Computed values

* tetragonal VLiCsKTe4 (No. 82): PET-MAD-S 1.6+D3(BJ) (machine-learned potential) lowest optical phonon at the zone centre (negative if imaginary) 32.28 cm⁻¹
* In3Te4 (R-3m), -1.5% uniaxial strain along [1-100]: r2SCAN+D3(BJ)-ATM+SOC calculated band gap 0.00 eV
* monoclinic AgCuLa2Ca2P4 (No. 8): HSE12 volume 24.5 Å³ per atom
* hexagonal BeLiN (No. 194): DD-RSH-CAM calculated smallest direct gap 5.877 eV
* Au2BrI (P42cm): GW (G0W0@HSE06) calculated band gap 2.75 eV
* trigonal WPtSrO6 (No. 149): MN15-L calculated smallest direct gap 2.569 eV
* trigonal Ce2N2S (No. 164): GGA-PBEsol shear modulus (Hill average) 63.53 GPa, Young's modulus (Hill average) 162.9 GPa, elastic constant C11 210.9 GPa, elastic constant C12 102.5 GPa, elastic constant C13 78.56 GPa
* monoclinic Na4H4TeSSe2 (No. 8): HSE12s lowest optical phonon at the zone centre (negative if imaginary) 39.99 cm⁻¹
* Cd2Hg3ZnS6 (Cm): r²SCAN mean electron effective mass 0.09 electron masses
* monoclinic VHfGe4 (No. 12): GGA-PBEsol (remark: without LO-TO splitting) highest zone-center phonon frequency 237 cm⁻¹
* Lu2S2Te (Immm): r²SCAN calculated band gap 2.05 eV
* BaPdZn2Si (I4mm): HSE (remark: without LO-TO splitting) highest zone-center phonon frequency 267 cm⁻¹
* orthorhombic CdZnTe2 (No. 26): optB88-vdW (remark: doubtful: it includes the strain energy of another functional's geometry) formation energy -0.42 eV per atom
* tetragonal GaAlSe5 (No. 82): GGA-PBEsol (remark: without LO-TO splitting) highest zone-center phonon frequency 370 cm⁻¹
* Rb2ZrCl2Br4 (C2/m): r²SCAN volume 32.8 Å³ per atom
* hexagonal GdKPo2 (No. 194): PBEsol+SOC calculated band gap 0.00 eV